Calculated properties

Task: estimate the HSE06-D3(BJ) on r2SCAN+rVV10 geometries result for a bilayer of PtSSe (Se-Pt-S from the bottom) on ZrS₂ in AbC CaB stacking (atomic planes listed from the bottom, A/B/C for anions, layers strained to share one in-plane unit cell) (remark: not checked against measurements).
Answer: potential step (top vacuum minus bottom vacuum) -675.0 mV

Task: estimate the rev-vdW-DF2 result for a bilayer of GaSe-type Ga2SSe (S-Ga-Ga-Se from the bottom) on HfS2 midway between AbC AbbA and AbC BccB stacking (sites lettered from the bottom, anions in capitals, strained to a common lattice) (remark: not checked against measurements).
Answer: potential step (top vacuum minus bottom vacuum) 275.9 mV

Task: estimate the HSE06-D3(BJ) on r2SCAN+rVV10 geometries result for an antiparallel bilayer of H-WTe2 on SnS2 in AbC AcA stacking (atomic planes listed from the bottom, A/B/C for anions, layers strained to share one in-plane unit cell) (remark: not checked against measurements).
Answer: potential step (top vacuum minus bottom vacuum) 132.5 mV

Q: What does optB86b-vdW give for an antiparallel bilayer of GaSe-type InS on SnSe2 midway between AbC AccA and AbC BaaB stacking (atomic planes listed from the bottom, A/B/C for anions, layers strained to share one in-plane unit cell) (remark: not checked against measurements)?
A: The potential step (top vacuum minus bottom vacuum) is -1.6 mV.

Task: estimate the HSE06-D3(BJ) on r2SCAN+rVV10 geometries result for a bilayer of ZrSSe (Se-Zr-S from the bottom) on PtSe₂ in AbC BaC stacking (atomic planes listed from the bottom, A/B/C for anions, layers strained to share one in-plane unit cell) (remark: not checked against measurements).
Answer: potential step (top vacuum minus bottom vacuum) 36.7 mV

Q: What does rev-vdW-DF2 give for a parallel bilayer of GaSe-type InS on ZrSe2 in AbC CaaC stacking (atomic planes listed from the bottom, A/B/C for anions, layers strained to share one in-plane unit cell) (remark: not checked against measurements)?
A: The potential step (top vacuum minus bottom vacuum) is 75.5 mV.

Q: What does HSE06-D3(BJ) on r2SCAN+rVV10 geometries give for a bilayer of BiTeI (Te-Bi-I from the bottom) midway between AbC AcB and AbC BaC stacking (registry given bottom first, anions in caps) (remark: not checked against measurements)?
A: The potential step (top vacuum minus bottom vacuum) is -898.7 mV.

Task: estimate the rev-vdW-DF2 result for an antiparallel bilayer of CdI2-type ZnBr2 on SnSe2 midway between AbC AcB and AbC BaC stacking (atomic planes listed from the bottom, A/B/C for anions, layers strained to share one in-plane unit cell) (remark: not checked against measurements).
Answer: potential step (top vacuum minus bottom vacuum) 101.7 mV

Task: estimate the HSE06-D3(BJ) on r2SCAN+rVV10 geometries result for a bilayer of SnSSe (S-Sn-Se from the bottom) on ZrSe₂ in AbC AcB stacking (atomic planes listed from the bottom, A/B/C for anions, layers strained to share one in-plane unit cell) (remark: not checked against measurements).
Answer: potential step (top vacuum minus bottom vacuum) 325.3 mV

Task: estimate the HSE06-D3(BJ) on r2SCAN+rVV10 geometries result for a bilayer of GaSe-type Ga2SSe (Se-Ga-Ga-S from the bottom) on SnS2 in AbC BaaB stacking (atomic planes listed from the bottom, A/B/C for anions, layers strained to share one in-plane unit cell) (remark: not checked against measurements).
Answer: potential step (top vacuum minus bottom vacuum) -209.3 mV

Task: estimate the HSE06-D3(BJ) on r2SCAN+rVV10 geometries result for a bilayer of GaSe-type GaInSe2 (Se-In-Ga-Se from the bottom) on SnSe2 in AbC CaaC stacking (atomic planes listed from the bottom, A/B/C for anions, layers strained to share one in-plane unit cell) (remark: not checked against measurements).
Answer: potential step (top vacuum minus bottom vacuum) 272.5 mV

Task: estimate the optB86b-vdW result for an antiparallel bilayer of CdI2-type ZnBr2 on PtSe2 in AbC AcB stacking (sites lettered from the bottom, anions in capitals, strained to a common lattice) (remark: not checked against measurements).
Answer: potential step (top vacuum minus bottom vacuum) 241.8 mV, rigid-layer shear mode frequency 13.8 cm-1 and layer-breathing mode (LBM) frequency for rigid layers 25.7 cm-1